## rhombohedral Sn2AuS (R-3m), Au-197 Mossbauer data
r2SCAN meta-GGA results
QS(Au): -2.46 mm/s
V_zz at the Au nucleus: -23.2 ×10²¹ V/m²
EFG asymmetry parameter η at the Au site: 0.00